Relaxed structures from a DFT study of SiMe3(NMe2) adsorbed on α-cristobalite SiO2(101) with 4.9 NH2 per nm²

They can include metastable forms and reference structures, such as a clean host or a free molecule. Learned potentials proposed many of the starting structures, and made any amorphous part.

A slab (C5H39N9O56Si33), relaxed in r2SCAN+rVV10 with the first 40 atoms held:
142
Lattice="12.8567 0 0 -2.0524 12.6918 0 0 0 30" pbc="T T F"
H 7.08 2.814 5
H 3.353 5.987 5
H -0.375 9.16 5
H 8.755 12.333 5
H 1.73 0.184 5.474
H 10.859 3.357 5.474
H 7.132 6.53 5.474
H 3.405 9.703 5.474
O 5.86 1.102 6.332
O 2.133 4.275 6.332
O 11.262 7.448 6.332
O 7.535 10.621 6.332
Si 6.589 2.542 6.355
Si 2.862 5.715 6.355
Si -0.866 8.888 6.355
Si 8.264 12.061 6.355
Si 2.254 0.294 6.843
O 9.267 0.518 6.773
Si 11.383 3.467 6.843
O 5.539 3.691 6.773
Si 7.656 6.64 6.843
O 1.812 6.864 6.773
Si 3.929 9.813 6.843
O 10.941 10.037 6.773
O 0 2.816 6.898
O 9.129 5.989 6.898
O 5.402 9.162 6.898
O 1.675 12.335 6.898
Si 5.232 0.017 7.345
O 2.383 1.84 7.29
Si 1.505 3.19 7.345
O 11.512 5.013 7.29
Si 10.634 6.363 7.345
O 7.785 8.186 7.29
Si 6.907 9.536 7.345
O 4.058 11.358 7.29
O 7.806 2.577 7.414
O 4.078 5.75 7.414
O 0.351 8.923 7.414
O 9.48 12.096 7.414
Si 10.777 11.239 7.849
Si 9.103 1.718 7.853
O 10.408 2.672 7.866
Si 5.376 4.892 7.851
O 6.681 5.845 7.866
Si 1.649 8.065 7.853
O 2.954 9.018 7.865
O -0.774 12.191 7.866
O 5.268 0.665 8.819
O 1.542 3.821 8.826
O 10.667 6.997 8.826
O 6.942 10.172 8.825
O 10.566 10.673 9.348
O 8.899 1.153 9.354
O 5.171 4.324 9.35
O 1.447 7.503 9.356
Si 4.66 0.41 10.286
O 0.15 2.172 10.328
Si 0.935 3.587 10.296
O 9.295 5.34 10.332
Si 10.067 6.762 10.301
O 5.573 8.509 10.324
Si 6.34 9.933 10.297
O 1.848 11.673 10.284
O 3.627 1.598 10.647
O -0.086 4.79 10.633
O 5.311 11.126 10.646
O 9.042 7.958 10.651
Si 9.457 1.316 10.864
Si 5.734 4.488 10.858
Si 2.01 7.673 10.864
Si -1.717 10.843 10.85
O 10.931 0.674 10.989
O 7.21 3.85 10.98
O 3.485 7.035 10.99
O -0.245 10.197 10.964
O 9.567 2.868 11.311
O 5.84 6.039 11.306
O 2.108 9.223 11.317
O -1.612 12.393 11.301
O 5.855 0.433 11.374
Si 12.453 1.081 11.389
O 2.131 3.604 11.383
Si 8.729 4.252 11.39
O 11.267 6.787 11.384
Si 5.01 7.428 11.39
O 7.538 9.959 11.383
Si 1.275 10.616 11.374
Si 3.436 2.734 11.795
Si -0.285 5.912 11.79
Si 8.843 9.093 11.798
Si 5.104 12.256 11.796
O 8.463 0.523 11.871
O 4.745 3.69 11.863
O 1.023 6.867 11.871
O 10.151 10.052 11.866
N 5.237 8.09 12.948
N 1.465 11.306 12.916
N -0.187 1.739 12.95
N 8.942 4.916 12.95
H 1.324 12.311 12.994
H -0.377 2.731 13.073
H 8.756 5.909 13.071
H 5.059 9.085 13.066
N 3.19 2.004 13.316
N -0.543 5.163 13.301
N 8.605 8.364 13.321
N 4.838 11.514 13.31
H -1.089 8.92 13.506
H 2.219 1.895 13.587
H 11.341 5.081 13.578
H 7.634 8.259 13.595
H 3.858 11.41 13.556
H 12.305 1.22 13.736
H 8.574 4.401 13.737
H 4.847 7.586 13.732
H 0.98 10.832 13.681
H 3.765 2.284 14.094
H 0.048 5.403 14.081
H 9.181 8.655 14.095
H 5.385 11.814 14.102
H 0.211 7.96 14.196
H 2.714 8.987 14.284
C -0.598 8.646 14.445
H -1.589 11.095 14.401
H 11.524 8.101 15.061
N -0.076 9.829 15.114
H 2.3 7.576 15.264
C 2.567 8.634 15.309
C -1.114 10.816 15.35
H 2.162 11.918 15.583
H 3.525 8.708 15.832
H -0.693 11.72 15.793
H 10.95 10.445 16.02
Si 1.285 9.673 16.188
C 1.966 11.383 16.516
H 2.91 11.303 17.061
H 1.295 11.993 17.124
H 0.415 7.872 17.675
C 0.832 8.872 17.822
H 0.089 9.464 18.362
H 1.706 8.77 18.472

A slab (C5H39N9O56Si33), relaxed in r2SCAN+rVV10 with the first 40 atoms held:
142
Lattice="12.8567 0 0 -2.0524 12.6918 0 0 0 30" pbc="T T F"
H 7.08 2.814 5
H 3.353 5.987 5
H -0.375 9.16 5
H 8.755 12.333 5
H 1.73 0.184 5.474
H 10.859 3.357 5.474
H 7.132 6.53 5.474
H 3.405 9.703 5.474
O 5.86 1.102 6.332
O 2.133 4.275 6.332
O 11.262 7.448 6.332
O 7.535 10.621 6.332
Si 6.589 2.542 6.355
Si 2.862 5.715 6.355
Si -0.866 8.888 6.355
Si 8.264 12.061 6.355
Si 2.254 0.294 6.843
O 9.267 0.518 6.773
Si 11.383 3.467 6.843
O 5.539 3.691 6.773
Si 7.656 6.64 6.843
O 1.812 6.864 6.773
Si 3.929 9.813 6.843
O 10.941 10.037 6.773
O 0 2.816 6.898
O 9.129 5.989 6.898
O 5.402 9.162 6.898
O 1.675 12.335 6.898
Si 5.232 0.017 7.345
O 2.383 1.84 7.29
Si 1.505 3.19 7.345
O 11.512 5.013 7.29
Si 10.634 6.363 7.345
O 7.785 8.186 7.29
Si 6.907 9.536 7.345
O 4.058 11.358 7.29
O 7.806 2.577 7.414
O 4.078 5.75 7.414
O 0.351 8.923 7.414
O 9.48 12.096 7.414
Si 9.103 1.718 7.852
O 10.408 2.672 7.866
Si 5.376 4.892 7.851
O 6.681 5.845 7.866
Si 1.649 8.065 7.851
O 2.954 9.017 7.866
Si 10.778 11.239 7.852
O -0.774 12.192 7.865
O 5.266 0.662 8.82
O 1.54 3.826 8.824
O 10.669 6.996 8.826
O 6.94 10.169 8.826
O 1.441 7.497 9.35
O 8.896 1.152 9.352
O 5.17 4.327 9.352
O 10.575 10.679 9.354
Si 4.663 0.407 10.29
O 0.16 2.159 10.312
Si 0.935 3.579 10.294
O 9.295 5.34 10.331
Si 10.07 6.76 10.3
O 5.57 8.506 10.327
Si 6.338 9.93 10.298
O 1.85 11.67 10.293
O -0.096 4.771 10.642
O 9.047 7.959 10.648
O 5.309 11.123 10.646
O 3.628 1.593 10.651
Si 9.459 1.314 10.86
Si 5.734 4.487 10.86
Si 2.01 7.661 10.855
Si -1.714 10.845 10.861
O 10.934 0.673 10.977
O 7.211 3.85 10.978
O 3.485 7.021 10.971
O -0.24 10.205 10.983
O 9.568 2.866 11.308
O 5.84 6.036 11.316
O 2.108 9.208 11.312
O -1.613 12.393 11.32
O 5.861 0.436 11.373
Si 12.452 1.084 11.385
O 2.132 3.601 11.379
Si 8.73 4.25 11.388
O 11.271 6.783 11.382
Si 5.003 7.422 11.388
O 7.536 9.955 11.383
Si 1.287 10.607 11.382
Si 3.436 2.73 11.796
Si -0.285 5.902 11.791
Si 8.842 9.09 11.796
Si 5.108 12.255 11.795
O 8.469 0.52 11.869
O 4.744 3.686 11.864
O 1.027 6.854 11.863
O 10.148 10.049 11.867
N -0.197 1.766 12.935
N 8.943 4.912 12.949
N 5.207 8.088 12.948
N 1.516 11.28 12.926
H 1.349 12.278 13.033
H -0.385 2.759 13.05
H 8.741 5.901 13.071
H 5.014 9.079 13.071
N 3.184 2.002 13.319
N -0.537 5.169 13.311
N 8.587 8.355 13.314
N 4.846 11.515 13.31
H -0.194 8.439 13.431
H 2.209 1.905 13.585
H 11.346 5.08 13.581
H 7.615 8.268 13.588
H 3.866 11.406 13.554
H 12.317 1.25 13.732
H 8.582 4.39 13.735
H 4.85 7.567 13.736
H 1.119 10.77 13.718
H -1.483 9.494 13.98
H 3.75 2.298 14.098
H 0.035 5.461 14.089
H 9.177 8.596 14.094
H 5.392 11.82 14.1
C -0.686 8.837 14.324
H -1.162 12.123 14.272
H 1.913 8.401 14.572
H -1.134 7.981 14.858
N 0.268 9.571 15.141
H 10.365 11.302 15.096
C -1.552 11.836 15.253
C 1.42 8.758 15.485
H 1.671 12.284 15.727
H 0.272 0.058 15.809
H 1.149 7.872 16.082
H 2.147 9.34 16.053
Si -0.289 10.834 16.197
C 1.172 11.919 16.628
H 2.882 0.097 17.196
H 1.914 11.407 17.243
H 10.955 9.517 17.558
C -1.052 10.169 17.775
H -0.329 9.588 18.352
H -1.413 10.976 18.418

A slab (C5H39N9O56Si33), relaxed in r2SCAN+rVV10 with the first 40 atoms held:
142
Lattice="12.8567 0 0 -2.0524 12.6918 0 0 0 30" pbc="T T F"
H 7.08 2.814 5
H 3.353 5.987 5
H -0.375 9.16 5
H 8.755 12.333 5
H 1.73 0.184 5.474
H 10.859 3.357 5.474
H 7.132 6.53 5.474
H 3.405 9.703 5.474
O 5.86 1.102 6.332
O 2.133 4.275 6.332
O 11.262 7.448 6.332
O 7.535 10.621 6.332
Si 6.589 2.542 6.355
Si 2.862 5.715 6.355
Si -0.866 8.888 6.355
Si 8.264 12.061 6.355
Si 2.254 0.294 6.843
O 9.267 0.518 6.773
Si 11.383 3.467 6.843
O 5.539 3.691 6.773
Si 7.656 6.64 6.843
O 1.812 6.864 6.773
Si 3.929 9.813 6.843
O 10.941 10.037 6.773
O 0 2.816 6.898
O 9.129 5.989 6.898
O 5.402 9.162 6.898
O 1.675 12.335 6.898
Si 5.232 0.017 7.345
O 2.383 1.84 7.29
Si 1.505 3.19 7.345
O 11.512 5.013 7.29
Si 10.634 6.363 7.345
O 7.785 8.186 7.29
Si 6.907 9.536 7.345
O 4.058 11.358 7.29
O 7.806 2.577 7.414
O 4.078 5.75 7.414
O 0.351 8.923 7.414
O 9.48 12.096 7.414
Si 9.103 1.719 7.852
O 10.409 2.672 7.866
Si 5.376 4.892 7.851
O 6.681 5.844 7.866
Si 1.649 8.066 7.852
O 2.954 9.019 7.865
Si 10.777 11.238 7.852
O -0.774 12.191 7.866
O 5.27 0.655 8.823
O 1.54 3.823 8.826
O 10.669 6.995 8.827
O 6.941 10.182 8.82
O 8.898 1.154 9.352
O 5.169 4.325 9.35
O 1.447 7.506 9.355
O 10.569 10.672 9.351
Si 4.665 0.405 10.292
O 0.167 2.167 10.332
Si 0.943 3.587 10.301
O 9.303 5.331 10.329
Si 10.069 6.756 10.3
O 5.583 8.492 10.293
Si 6.34 9.923 10.29
O 1.838 11.676 10.306
O 3.632 1.595 10.642
O 9.039 7.948 10.648
O -0.079 4.785 10.65
O 5.303 11.106 10.654
Si 9.462 1.312 10.86
Si 5.739 4.487 10.855
Si 2.016 7.673 10.861
Si -1.722 10.833 10.859
O 10.939 0.676 10.977
O 7.215 3.848 10.968
O 3.49 7.034 10.983
O -0.247 10.191 10.971
O 9.567 2.861 11.318
O 5.836 6.032 11.316
O 2.115 9.221 11.319
O -1.612 12.384 11.308
O 5.86 0.426 11.378
Si 12.459 1.076 11.388
O 2.145 3.609 11.382
Si 8.732 4.248 11.388
O 11.268 6.781 11.384
Si 5.018 7.433 11.384
O 7.539 9.954 11.372
Si 1.27 10.604 11.38
Si 3.444 2.727 11.791
Si -0.282 5.918 11.798
Si 8.838 9.081 11.796
Si 5.111 12.247 11.797
O 8.473 0.509 11.863
O 4.758 3.674 11.861
O 1.024 6.876 11.869
O 10.147 10.037 11.869
N -0.186 1.737 12.949
N 8.935 4.914 12.948
N 5.248 8.112 12.925
N 1.473 11.293 12.928
H 5.085 9.111 13.028
H 1.29 12.288 13.036
H -0.387 2.727 13.071
H 8.742 5.905 13.073
N 3.191 1.993 13.31
N -0.534 5.185 13.318
N 8.576 8.343 13.312
N 4.859 11.521 13.321
H 3.705 5.212 13.522
H 2.217 1.906 13.581
H 11.353 5.102 13.601
H 7.595 8.237 13.557
H 3.884 11.423 13.586
H 12.309 1.215 13.735
H 8.581 4.392 13.737
H 4.86 7.609 13.726
H 1.116 10.785 13.723
H 2.347 6.248 13.926
H 3.766 2.279 14.087
H 0.066 5.418 14.093
H 9.122 8.648 14.101
H 5.423 11.822 14.1
H 2.475 8.902 14.172
C 3.142 5.641 14.356
H 5.749 5.347 14.744
H 2.69 4.8 14.909
H 1.179 8.012 14.978
C 2.075 8.614 15.148
N 4.021 6.451 15.185
C 5.189 5.707 15.617
H 5.248 9.277 15.652
H 1.767 9.523 15.672
H 4.928 4.828 16.228
H 5.856 6.34 16.203
Si 3.372 7.734 16.162
C 4.764 8.916 16.564
H 4.373 9.784 17.101
H 5.531 8.467 17.199
H 1.796 6.413 17.564
C 2.614 7.111 17.76
H 3.353 6.589 18.374
H 2.211 7.931 18.359

A slab (C5H39N9O56Si33), relaxed in r2SCAN+rVV10 with the first 40 atoms held:
142
Lattice="12.8567 0 0 -2.0524 12.6918 0 0 0 30" pbc="T T F"
H 7.08 2.814 5
H 3.353 5.987 5
H -0.375 9.16 5
H 8.755 12.333 5
H 1.73 0.184 5.474
H 10.859 3.357 5.474
H 7.132 6.53 5.474
H 3.405 9.703 5.474
O 5.86 1.102 6.332
O 2.133 4.275 6.332
O 11.262 7.448 6.332
O 7.535 10.621 6.332
Si 6.589 2.542 6.355
Si 2.862 5.715 6.355
Si -0.866 8.888 6.355
Si 8.264 12.061 6.355
Si 2.254 0.294 6.843
O 9.267 0.518 6.773
Si 11.383 3.467 6.843
O 5.539 3.691 6.773
Si 7.656 6.64 6.843
O 1.812 6.864 6.773
Si 3.929 9.813 6.843
O 10.941 10.037 6.773
O 0 2.816 6.898
O 9.129 5.989 6.898
O 5.402 9.162 6.898
O 1.675 12.335 6.898
Si 5.232 0.017 7.345
O 2.383 1.84 7.29
Si 1.505 3.19 7.345
O 11.512 5.013 7.29
Si 10.634 6.363 7.345
O 7.785 8.186 7.29
Si 6.907 9.536 7.345
O 4.058 11.358 7.29
O 7.806 2.577 7.414
O 4.078 5.75 7.414
O 0.351 8.923 7.414
O 9.48 12.096 7.414
Si 9.103 1.719 7.852
O 10.409 2.672 7.866
Si 5.376 4.892 7.851
O 6.681 5.845 7.866
Si 1.649 8.066 7.852
O 2.954 9.019 7.865
Si 10.777 11.238 7.852
O -0.774 12.191 7.866
O 5.271 0.656 8.823
O 1.54 3.823 8.826
O 10.669 6.995 8.827
O 6.939 10.178 8.822
O 8.898 1.153 9.352
O 5.169 4.326 9.35
O 1.448 7.505 9.355
O 10.568 10.672 9.351
Si 4.663 0.404 10.29
O 0.164 2.168 10.332
Si 0.941 3.587 10.3
O 9.299 5.333 10.328
Si 10.068 6.757 10.299
O 5.582 8.493 10.302
Si 6.339 9.923 10.293
O 1.839 11.674 10.301
O 3.628 1.593 10.639
O -0.079 4.787 10.648
O 9.04 7.951 10.646
O 5.303 11.108 10.654
Si 9.461 1.313 10.86
Si 5.738 4.486 10.855
Si 2.015 7.672 10.861
Si -1.722 10.834 10.859
O 10.937 0.675 10.979
O 7.214 3.848 10.969
O 3.488 7.032 10.987
O -0.247 10.192 10.971
O 9.568 2.863 11.316
O 5.833 6.031 11.32
O 2.114 9.221 11.318
O -1.613 12.385 11.306
O 5.857 0.426 11.378
Si 12.457 1.077 11.387
O 2.143 3.608 11.383
Si 8.732 4.249 11.388
O 11.265 6.78 11.385
Si 5.014 7.432 11.391
O 7.539 9.955 11.374
Si 1.27 10.605 11.377
Si 3.442 2.724 11.789
Si -0.285 5.917 11.797
Si 8.838 9.082 11.796
Si 5.109 12.248 11.796
O 8.47 0.513 11.864
O 4.758 3.669 11.859
O 1.022 6.876 11.868
O 10.147 10.039 11.87
N -0.188 1.738 12.949
N 8.935 4.914 12.948
N 5.24 8.107 12.935
N 1.475 11.296 12.924
H 5.083 9.107 13.035
H 1.294 12.291 13.03
H -0.391 2.727 13.071
H 8.742 5.905 13.072
N 3.19 1.989 13.307
N -0.537 5.185 13.317
N 8.577 8.342 13.311
N 4.858 11.524 13.321
H 3.762 5.183 13.532
H 2.216 1.902 13.579
H 11.351 5.105 13.604
H 7.597 8.238 13.56
H 3.884 11.423 13.585
H 12.308 1.215 13.734
H 8.58 4.392 13.736
H 4.84 7.609 13.733
H 1.113 10.79 13.719
H 2.361 6.186 13.868
H 3.765 2.272 14.084
H 0.072 5.399 14.09
H 9.128 8.642 14.1
H 2.387 8.867 14.134
H 5.42 11.826 14.101
C 3.155 5.607 14.338
H 5.753 5.393 14.833
H 2.705 4.763 14.885
H 1.092 7.911 14.859
C 1.953 8.544 15.085
N 3.979 6.455 15.188
H 1.582 9.43 15.609
C 5.149 5.749 15.677
H 5.083 9.307 15.735
Si 3.237 7.702 16.146
H 4.888 4.872 16.291
H 5.774 6.41 16.28
C 4.561 8.934 16.62
H 4.107 9.791 17.125
H 5.305 8.517 17.302
H 1.66 6.291 17.452
C 2.43 7.026 17.698
H 3.16 6.536 18.347
H 1.953 7.82 18.279

A slab (C5H39N9O56Si33), relaxed in r2SCAN+rVV10 with the first 40 atoms held:
142
Lattice="12.8567 0 0 -2.0524 12.6918 0 0 0 30" pbc="T T F"
H 7.08 2.814 5
H 3.353 5.987 5
H -0.375 9.16 5
H 8.755 12.333 5
H 1.73 0.184 5.474
H 10.859 3.357 5.474
H 7.132 6.53 5.474
H 3.405 9.703 5.474
O 5.86 1.102 6.332
O 2.133 4.275 6.332
O 11.262 7.448 6.332
O 7.535 10.621 6.332
Si 6.589 2.542 6.355
Si 2.862 5.715 6.355
Si -0.866 8.888 6.355
Si 8.264 12.061 6.355
Si 2.254 0.294 6.843
O 9.267 0.518 6.773
Si 11.383 3.467 6.843
O 5.539 3.691 6.773
Si 7.656 6.64 6.843
O 1.812 6.864 6.773
Si 3.929 9.813 6.843
O 10.941 10.037 6.773
O 0 2.816 6.898
O 9.129 5.989 6.898
O 5.402 9.162 6.898
O 1.675 12.335 6.898
Si 5.232 0.017 7.345
O 2.383 1.84 7.29
Si 1.505 3.19 7.345
O 11.512 5.013 7.29
Si 10.634 6.363 7.345
O 7.785 8.186 7.29
Si 6.907 9.536 7.345
O 4.058 11.358 7.29
O 7.806 2.577 7.414
O 4.078 5.75 7.414
O 0.351 8.923 7.414
O 9.48 12.096 7.414
Si 9.105 1.721 7.85
Si 1.647 8.065 7.85
O 10.409 2.674 7.865
Si 5.375 4.892 7.85
O 6.68 5.846 7.866
O 2.954 9.017 7.866
Si 10.778 11.238 7.852
O -0.774 12.191 7.865
O 5.268 0.644 8.829
O 1.541 3.825 8.825
O 10.674 7.004 8.821
O 6.936 10.164 8.831
O 5.169 4.32 9.348
O 1.429 7.499 9.347
O 8.908 1.16 9.351
O 10.575 10.671 9.352
Si 4.661 0.416 10.301
O 0.175 2.158 10.322
Si 0.94 3.584 10.298
O 9.289 5.339 10.299
Si 10.065 6.759 10.289
O 5.546 8.522 10.338
Si 6.335 9.936 10.306
O 1.841 11.683 10.338
O 3.634 1.615 10.634
O -0.091 4.776 10.646
O 9.038 7.956 10.633
O 5.325 11.14 10.666
Si 9.471 1.332 10.858
Si 5.739 4.482 10.853
O 3.474 7.007 10.948
Si 2 7.657 10.851
Si -1.717 10.832 10.861
O 10.943 0.686 10.991
O 7.214 3.843 10.968
O -0.242 10.189 10.98
O 9.578 2.883 11.311
O 5.848 6.038 11.291
O 2.12 9.206 11.306
O -1.612 12.381 11.31
O 5.852 0.45 11.393
Si 12.468 1.079 11.391
O 2.135 3.61 11.386
Si 8.73 4.264 11.377
O 11.258 6.776 11.378
Si 4.989 7.407 11.369
O 7.531 9.944 11.396
Si 1.278 10.59 11.392
Si 3.441 2.738 11.795
Si -0.294 5.907 11.795
Si 8.843 9.077 11.793
Si 5.107 12.283 11.808
O 8.474 0.539 11.855
O 4.749 3.696 11.865
O 1.014 6.865 11.865
O 10.149 10.033 11.866
N -0.164 1.749 12.946
N 8.931 4.962 12.918
H 8.759 5.96 13.019
N 5.17 8.042 12.951
N 1.486 11.242 12.957
H -0.328 2.748 13.054
H 4.801 8.977 13.085
H 1.318 12.239 13.078
N 3.196 1.993 13.307
N -0.548 5.174 13.313
N 8.598 8.316 13.302
N 4.818 11.67 13.361
H 2.228 1.897 13.591
H 11.335 5.087 13.584
H 7.629 8.235 13.587
H 3.873 11.376 13.576
H 12.286 1.258 13.729
H 8.576 4.465 13.722
H 4.865 7.453 13.714
H 1.095 10.734 13.737
H 7.744 12.146 13.673
H 8.096 2.158 13.934
H 5.526 11.181 13.884
H 3.794 2.235 14.081
H 0.029 5.446 14.093
H 9.191 8.569 14.075
H 10.457 2.882 14.293
H 9.319 11.976 14.437
C 8.243 11.862 14.602
H 8.072 10.791 14.753
C 8.003 2.121 15.03
H 7.245 1.374 15.26
C 10.276 2.793 15.374
H 7.629 3.096 15.376
N 9.26 1.809 15.684
H 9.973 3.786 15.736
H 11.221 2.545 15.861
Si 9.687 0.177 16.073
H 5.309 11.947 16.097
C 6.131 12.036 16.81
H 11.994 0.611 16.949
H 6.389 11.028 17.145
C 11.058 0.212 17.347
H 9.216 11.886 17.687
H 5.764 12.592 17.675
H 10.782 0.807 18.22
